crystal	symmetry	theory	magnetisation [T]
monoclinic BaVS<sub>3</sub>	#9	r²SCAN	0.098